DFT results

Ti6VRh5 (010) (Cmmm), 19.3 Å film | PBEsol | surface energy γ: 2.06 J/m²
SrMgSc2Au4 (R-3m), Ti atom occupying a Sc lattice site, 1 in 8 | r2SCAN+SOC | density of states within about 0.4 eV of the Fermi energy: 0.553 states/eV per atom
AgP2BiSe6 (R-3), freestanding sheet, 2 layers | HSE06@PBE | IP: 6.06 eV
In2S2Se (001) (C2/c), 6.0 Å film | r2SCAN | surface energy γ: 0.29 J/m²
Ag6Al (R-3), neutral Ag monovacancy, 28-atom cell, Al-rich | MACE-MPA-0 (machine-learned potential) | formation enthalpy: 0.70 eV
SrRh2As2 (I4/mmm) | r2SCAN+rVV10 | density of states within about 0.4 eV of the Fermi energy: 0.652 states/eV per atom
ScPt3Al2 (10-10) (P6_3/mmc), 3.7 Å film | HSE06 | density of states within about 0.2 eV of the Fermi energy: 0.477 states/eV per atom
ZnHfO3 (R3c) | HSE06 | conduction-band effective mass: 0.40 m₀
MgMn2Rh3 (P4/mmm), neutral Rh monovacancy (14-fold site), 24-atom cell, from the pure elements | optB88-vdW (remark: doubtful: it includes the strain energy of another functional's geometry) | formation enthalpy: 2.18 eV
Ca4PbTe5 (100) (I4/mmm), 6.7 Å film | r2SCAN | electron affinity: 4.10 eV
La4Ni3PdZn2 (Cm) | PBEsol | polycrystalline longitudinal sound velocity: 3.744 km s⁻¹ | transverse acoustic velocity vT in polycrystalline form: 1.682 km s⁻¹ | ΘD (elastic): 207.4 K
Zr2Cr3Si (P6_3/mmc) | r2SCAN+SOC | density of states within about 0.4 eV of the Fermi energy: 0.872 states/eV per atom
MgNiSn2 (100) (Cmmm), 9.2 Å film | GAM (remark: doubtful: it includes the strain energy of another functional's geometry) | surface energy γ: 0.61 J/m²
Al2TaNbO8 (Cm), neutral Al vacancy (site 1 of 2), 36-atom cell | MS0 | net μ_spin per cell: 3 μB | maximum local spin moment: 0.684 μB
La4Ru4AlGa (C2) | r2SCAN+SOC | mean atomic volume: 22.1 Å^3/atom
Mg2Zn2Al (100) (P4/mbm), 6.6 Å film | PBEsol | surface energy γ: 1.06 J/m²